r2SCAN + transition-state theory predicts that a-In-Ga-O (In:Ga = 3:1) containing an H_i defect (180-atom model no. 5) (remark: a learned potential made the glass; the activation energy is too high, to judge by measurements) has a log10 of the defect's diffusivity in cm²/s (charge +1, at 100 °C) of -22.9, a log10 of the defect's diffusivity in cm²/s (charge +1, at 200 °C) of -18.3, a log10 of the defect's diffusivity in cm²/s (charge +1, at 300 °C) of -15.3 and a log10 of the defect's diffusivity in cm²/s (charge +1, at 400 °C) of -13.2. HSE06 + transition-state theory with r2SCAN prefactors gives interstitial H in amorphous In-Zn oxide (In:Zn = 1:5) (mean over samples) (remark: a learned potential made the glass; the activation energy is too high, to judge by measurements) a log10 of the defect's diffusivity in cm²/s (charge +1, at 100 °C) of -16.7, a log10 of the defect's diffusivity in cm²/s (charge +1, at 200 °C) of -13.5, a log10 of the defect's diffusivity in cm²/s (charge +1, at 300 °C) of -11.4 and a log10 of the defect's diffusivity in cm²/s (charge +1, at 400 °C) of -10.0. HISS + transition-state theory with r2SCAN prefactors gives oxygen vacancy (V_O) in amorphous gallium zinc oxide with Ga:Zn = 2:1 (168-atom model no. 2) (remark: a learned potential made the glass; not checked against measurements) a log10 of the defect's diffusivity in cm²/s (at 100 °C, Fermi level at the conduction band minimum, with trapping at charge 0) of -40.5, a log10 of the defect's diffusivity in cm²/s (at 200 °C, Fermi level at the conduction band minimum, with trapping at charge 0) of -31.8, a log10 of the defect's diffusivity in cm²/s (at 300 °C, Fermi level at the conduction band minimum, with trapping at charge 0) of -26.2 and a log10 of the defect's diffusivity in cm²/s (at 400 °C, Fermi level at the conduction band minimum, with trapping at charge 0) of -22.2. DD-PBE0 + transition-state theory with r2SCAN prefactors predicts that H interstitial in amorphous InGaZnO4 (cooling rate 3 K/ps) (168-atom model no. 8) (remark: a learned potential made the glass; the activation energy is too high, to judge by measurements) has a log10 of the defect's diffusivity in cm²/s (charge +1, at 100 °C) of -19.0, a log10 of the defect's diffusivity in cm²/s (charge +1, at 200 °C) of -15.3, a log10 of the defect's diffusivity in cm²/s (charge +1, at 300 °C) of -12.9 and a log10 of the defect's diffusivity in cm²/s (charge +1, at 400 °C) of -11.3. HISS + transition-state theory with r2SCAN prefactors gives V_O in a-In-Ga-Zn-O (In:Ga:Zn = 5:1:6) (162-atom model no. 5) (remark: a learned potential made the glass; not checked against measurements) a log10 of the defect's diffusivity in cm²/s (at 100 °C, Fermi level at the conduction band minimum, with trapping at charge 0) of -16.8, a log10 of the defect's diffusivity in cm²/s (at 200 °C, Fermi level at the conduction band minimum, with trapping at charge 0) of -13.4, a log10 of the defect's diffusivity in cm²/s (at 300 °C, Fermi level at the conduction band minimum, with trapping at charge 0) of -11.2 and a log10 of the defect's diffusivity in cm²/s (at 400 °C, Fermi level at the conduction band minimum, with trapping at charge 0) of -9.7. HISS + transition-state theory with r2SCAN prefactors gives a-In-Ga-O (In:Ga = 1:1) containing an H_i defect (180-atom model no. 4) (remark: a learned potential made the glass; the activation energy is too high, to judge by measurements) a log10 of the defect's diffusivity in cm²/s (charge +1, at 100 °C) of -20.8, a log10 of the defect's diffusivity in cm²/s (charge +1, at 200 °C) of -16.5, a log10 of the defect's diffusivity in cm²/s (charge +1, at 300 °C) of -13.8 and a log10 of the defect's diffusivity in cm²/s (charge +1, at 400 °C) of -11.9. r2SCAN + transition-state theory gives a-Ga-Zn-O (Ga:Zn = 1:1) containing an H_i defect (averaged over samples) (remark: a learned potential made the glass; the activation energy is too high, to judge by measurements) a log10 of the defect's diffusivity in cm²/s (charge +1, at 100 °C) of -16.7, a log10 of the defect's diffusivity in cm²/s (charge +1, at 200 °C) of -13.5, a log10 of the defect's diffusivity in cm²/s (charge +1, at 300 °C) of -11.4 and a log10 of the defect's diffusivity in cm²/s (charge +1, at 400 °C) of -9.9. HISS + transition-state theory with r2SCAN prefactors predicts that V_O in a-In-Ga-Zn-O (In:Ga:Zn = 1:4:1) (174-atom model no. 3) (remark: a learned potential made the glass; not checked against measurements) has a log10 of the defect's diffusivity in cm²/s (at 100 °C, Fermi level at the conduction band minimum, with trapping at charge 0) of -33.7, a log10 of the defect's diffusivity in cm²/s (at 200 °C, Fermi level at the conduction band minimum, with trapping at charge 0) of -26.8, a log10 of the defect's diffusivity in cm²/s (at 300 °C, Fermi level at the conduction band minimum, with trapping at charge 0) of -22.2 and a log10 of the defect's diffusivity in cm²/s (at 400 °C, Fermi level at the conduction band minimum, with trapping at charge 0) of -19.1. HISS + transition-state theory with r2SCAN prefactors predicts that a-In-Ga-O (In:Ga = 2:1) containing an H_i defect (180-atom model no. 8) (remark: a learned potential made the glass; the activation energy is too high, to judge by measurements) has a log10 of the defect's diffusivity in cm²/s (charge +1, at 100 °C) of -20.9, a log10 of the defect's diffusivity in cm²/s (charge +1, at 200 °C) of -16.6, a log10 of the defect's diffusivity in cm²/s (charge +1, at 300 °C) of -13.9 and a log10 of the defect's diffusivity in cm²/s (charge +1, at 400 °C) of -11.9. HSE06 + transition-state theory with r2SCAN prefactors gives V_O in a-In-Ga-Zn-O (In:Ga:Zn = 4:1:1) (averaged over samples) (remark: a learned potential made the glass; not checked against measurements) a log10 of the defect's diffusivity in cm²/s (at 100 °C, Fermi level at the conduction band minimum, with trapping at charge 0) of -19.5, a log10 of the defect's diffusivity in cm²/s (at 200 °C, Fermi level at the conduction band minimum, with trapping at charge 0) of -15.6, a log10 of the defect's diffusivity in cm²/s (at 300 °C, Fermi level at the conduction band minimum, with trapping at charge 0) of -13.1 and a log10 of the defect's diffusivity in cm²/s (at 400 °C, Fermi level at the conduction band minimum, with trapping at charge 0) of -11.4. HISS + transition-state theory with r2SCAN prefactors predicts that oxygen vacancy (V_O) in amorphous indium zinc oxide with In:Zn = 1:2 (156-atom model no. 6) (remark: a learned potential made the glass; not checked against measurements; the highest saddle's energy is only estimated) has a log10 of the defect's diffusivity in cm²/s (at 400 °C, Fermi level at the conduction band minimum, with trapping at charge 0) of -11.4. HISS + transition-state theory with r2SCAN prefactors predicts that an O vacancy in amorphous Ga-Zn oxide (Ga:Zn = 5:1) (174-atom sample no. 8) (remark: a learned potential made the glass; not checked against measurements) has a log10 of the defect's diffusivity in cm²/s (at 100 °C, Fermi level at the conduction band minimum, with trapping at charge 0) of -42.1, a log10 of the defect's diffusivity in cm²/s (at 200 °C, Fermi level at the conduction band minimum, with trapping at charge 0) of -33.5, a log10 of the defect's diffusivity in cm²/s (at 300 °C, Fermi level at the conduction band minimum, with trapping at charge 0) of -27.8 and a log10 of the defect's diffusivity in cm²/s (at 400 °C, Fermi level at the conduction band minimum, with trapping at charge 0) of -23.9. r2SCAN + transition-state theory gives a-In-Zn-O (In:Zn = 1:1) containing an H_i defect (162-atom model no. 3) (remark: a learned potential made the glass; the activation energy is too high, to judge by measurements) a log10 of the defect's diffusivity in cm²/s (charge +1, at 100 °C) of -15.0, a log10 of the defect's diffusivity in cm²/s (charge +1, at 200 °C) of -12.0, a log10 of the defect's diffusivity in cm²/s (charge +1, at 300 °C) of -10.2 and a log10 of the defect's diffusivity in cm²/s (charge +1, at 400 °C) of -8.9. r2SCAN + transition-state theory gives oxygen vacancy (V_O) in amorphous indium gallium oxide with In:Ga = 1:2 (180-atom model no. 2) (remark: a learned potential made the glass; not checked against measurements; corrected for the glass's own relaxation) a log10 of the defect's diffusivity in cm²/s (charge +2, at 100 °C) of -20.1, a log10 of the defect's diffusivity in cm²/s (charge +2, at 200 °C) of -16.1, a log10 of the defect's diffusivity in cm²/s (charge +2, at 300 °C) of -13.5 and a log10 of the defect's diffusivity in cm²/s (charge +2, at 400 °C) of -11.7. DD-PBE0 + transition-state theory with r2SCAN prefactors gives a-Ga2O3:H_i (averaged over samples) (remark: a learned potential made the glass; the activation energy is too high, to judge by measurements) a log10 of the defect's diffusivity in cm²/s (charge +1, at 100 °C) of -19.7, a log10 of the defect's diffusivity in cm²/s (charge +1, at 200 °C) of -15.8, a log10 of the defect's diffusivity in cm²/s (charge +1, at 300 °C) of -13.3 and a log10 of the defect's diffusivity in cm²/s (charge +1, at 400 °C) of -11.5. r2SCAN + transition-state theory predicts that H_i in a-In-Ga-Zn-O (In:Ga:Zn = 2:2:1) (168-atom model no. 2) (remark: a learned potential made the glass; the activation energy is too high, to judge by measurements) has a log10 of the defect's diffusivity in cm²/s (charge +1, at 100 °C) of -18.3, a log10 of the defect's diffusivity in cm²/s (charge +1, at 200 °C) of -14.7, a log10 of the defect's diffusivity in cm²/s (charge +1, at 300 °C) of -12.4 and a log10 of the defect's diffusivity in cm²/s (charge +1, at 400 °C) of -10.7. HSE06 + transition-state theory with r2SCAN prefactors predicts that an O vacancy in amorphous In-Ga-Zn oxide (In:Ga:Zn = 3:1:1) (168-atom sample no. 3) (remark: a learned potential made the glass; not checked against measurements; the highest saddle's energy is only estimated) has a log10 of the defect's diffusivity in cm²/s (charge +2, at 100 °C) of -19.7, a log10 of the defect's diffusivity in cm²/s (charge +2, at 200 °C) of -15.7, a log10 of the defect's diffusivity in cm²/s (charge +2, at 300 °C) of -13.1 and a log10 of the defect's diffusivity in cm²/s (charge +2, at 400 °C) of -11.4. DD-PBE0 + transition-state theory with r2SCAN prefactors gives an O vacancy in amorphous In-Ga-Zn oxide (In:Ga:Zn = 1:1:2) (162-atom sample no. 1) (remark: a learned potential made the glass; not checked against measurements; corrected for the glass's own relaxation) a log10 of the defect's diffusivity in cm²/s (at 100 °C, Fermi level at the conduction band minimum, with trapping at charge 0) of -31.0, a log10 of the defect's diffusivity in cm²/s (at 200 °C, Fermi level at the conduction band minimum, with trapping at charge 0) of -24.4, a log10 of the defect's diffusivity in cm²/s (at 300 °C, Fermi level at the conduction band minimum, with trapping at charge 0) of -20.1 and a log10 of the defect's diffusivity in cm²/s (at 400 °C, Fermi level at the conduction band minimum, with trapping at charge 0) of -17.1. r2SCAN + transition-state theory predicts that H_i in a-In-Ga-Zn-O (In:Ga:Zn = 2:1:2) (161-atom model no. 4) (remark: a learned potential made the glass; the activation energy is too high, to judge by measurements; corrected for the glass's own relaxation) has a log10 of the defect's diffusivity in cm²/s (charge +1, at 100 °C) of -17.7, a log10 of the defect's diffusivity in cm²/s (charge +1, at 200 °C) of -14.4, a log10 of the defect's diffusivity in cm²/s (charge +1, at 300 °C) of -12.2 and a log10 of the defect's diffusivity in cm²/s (charge +1, at 400 °C) of -10.7. HSE06 (relaxed in HSE06) + transition-state theory with r2SCAN prefactors predicts that V_O in a-In-Ga-Zn-O (In:Ga:Zn = 1:2:1) (171-atom model no. 2) (remark: a learned potential made the glass; not checked against measurements; corrected for the glass's own relaxation) has a log10 of the defect's diffusivity in cm²/s (at 100 °C, Fermi level at the conduction band minimum, with trapping at charge 0) of -18.7, a log10 of the defect's diffusivity in cm²/s (at 200 °C, Fermi level at the conduction band minimum, with trapping at charge 0) of -15.3, a log10 of the defect's diffusivity in cm²/s (at 300 °C, Fermi level at the conduction band minimum, with trapping at charge 0) of -13.1 and a log10 of the defect's diffusivity in cm²/s (at 400 °C, Fermi level at the conduction band minimum, with trapping at charge 0) of -11.6. HISS + transition-state theory with r2SCAN prefactors predicts that V_O in a-In-Ga-Zn-O (In:Ga:Zn = 1:3:2) (168-atom model no. 4) (remark: a learned potential made the glass; not checked against measurements; corrected for the glass's own relaxation) has a log10 of the defect's diffusivity in cm²/s (charge +2, at 100 °C) of -26.6, a log10 of the defect's diffusivity in cm²/s (charge +2, at 200 °C) of -21.1, a log10 of the defect's diffusivity in cm²/s (charge +2, at 300 °C) of -17.5 and a log10 of the defect's diffusivity in cm²/s (charge +2, at 400 °C) of -15.0. HSE06 + transition-state theory with r2SCAN prefactors gives V_O in a-In-Ga-Zn-O (In:Ga:Zn = 1:1:4) (156-atom model no. 4) (remark: a learned potential made the glass; not checked against measurements; the highest saddle's energy is only estimated) a log10 of the defect's diffusivity in cm²/s (charge +2, at 100 °C) of -21.2, a log10 of the defect's diffusivity in cm²/s (charge +2, at 200 °C) of -16.8, a log10 of the defect's diffusivity in cm²/s (charge +2, at 300 °C) of -14.0 and a log10 of the defect's diffusivity in cm²/s (charge +2, at 400 °C) of -12.0. HSE06 (relaxed in HSE06) + transition-state theory with r2SCAN prefactors gives an O vacancy in amorphous Ga-Zn oxide (Ga:Zn = 1:5) (150-atom sample no. 2) (remark: a learned potential made the glass; not checked against measurements) a log10 of the defect's diffusivity in cm²/s (charge +2, at 100 °C) of -24.4, a log10 of the defect's diffusivity in cm²/s (charge +2, at 200 °C) of -19.4, a log10 of the defect's diffusivity in cm²/s (charge +2, at 300 °C) of -16.2 and a log10 of the defect's diffusivity in cm²/s (charge +2, at 400 °C) of -13.9. r2SCAN + transition-state theory predicts that interstitial H in amorphous In-Ga-Zn oxide (In:Ga:Zn = 3:1:2) (168-atom sample no. 6) (remark: a learned potential made the glass; the activation energy is too high, to judge by measurements; the highest saddle's energy is only estimated; corrected for the glass's own relaxation) has a log10 of the defect's diffusivity in cm²/s (charge +1, at 100 °C) of -17.3, a log10 of the defect's diffusivity in cm²/s (charge +1, at 200 °C) of -14.0, a log10 of the defect's diffusivity in cm²/s (charge +1, at 300 °C) of -11.9 and a log10 of the defect's diffusivity in cm²/s (charge +1, at 400 °C) of -10.4.